{"formula": "tetragonal Al₂Co₃Fe", "sg": "P4/mmm, no. 123", "xc": "PBEsol+DMFT", "max. long-lived d moment (PM state) [μB]": 2.516, "max. instantaneous d moment [μB]": 2.744}
{"formula": "orthorhombic GeHfO₄", "sg": "Cmmm, no. 65", "xc": "SevenNet-0 (machine-learned potential)", "G_Hill [GPa]": 106.2, "Hill-averaged Young's modulus [GPa]": 271.9, "Voigt-Reuss-Hill Poisson ratio ν_VRH": 0.281, "polycrystalline longitudinal sound velocity [km s⁻¹]": 6.686, "speed of sound (shear waves, polycrystal) [km s⁻¹]": 3.693, "Debye temperature derived from elastic moduli [K]": 547.5}
{"formula": "hexagonal Bi₂Nb₃VZr₃", "sg": "P-62m, no. 189", "xc": "SOGGA", "volume per atom [Å³/atom]": 20.1}
{"formula": "tetragonal CoGa₂Ir", "sg": "P4/mmm, no. 123", "xc": "DFT-r2SCAN", "volume per atom [Å³/atom]": 12.8}
{"formula": "trigonal Ge₂NZr₆", "sg": "P-31m, no. 162", "xc": "SevenNet-0 (machine-learned potential)", "remark": "without LO-TO splitting", "highest-frequency Γ mode without LO–TO splitting [1/cm]": 367}
{"formula": "Mn2MoN", "sg": "R3m", "case": "+2% biaxial strain in the (11-20) plane", "xc": "DFT-PBEsol", "volume per atom [Å³/atom]": 10.6}
{"formula": "orthorhombic Au₄MnPd₃", "sg": "Immm, no. 71", "xc": "MACE-MPA-0 (machine-learned potential)", "G_Hill [GPa]": 40.21, "Hill-averaged Young's modulus [GPa]": 110.0, "Voigt-Reuss-Hill Poisson ratio ν_VRH": 0.368, "polycrystalline longitudinal sound velocity [km s⁻¹]": 3.650, "speed of sound (shear waves, polycrystal) [km s⁻¹]": 1.666, "Debye temperature derived from elastic moduli [K]": 218.9}
{"formula": "monoclinic MgMn₂O₅Sn₂", "sg": "Cm, no. 8", "xc": "DFT (LDA)", "remark": "not the ground state", "max. atomic spin moment m_s [μB]": 4.592}